Simulation summary

solute Cu at the coherent Rh(111)/Ru(0001) heterointerface, A = 0.75 nm² per solute, coincidence lattice of 1:1 surface meshes, azimuthal rotation 0°, Ru strained by -0.6% and -0.6%
functional: r2SCAN
remark: not checked against measurements; an idealized interface, with no sites tried inside the Ru; the host has moments that may be an artifact; the conductor would break within itself first
impurity segregation energy at the cleaved Ru surface with respect to a substitutional site in the Rh bulk (negative values favour segregation): 0.19 eV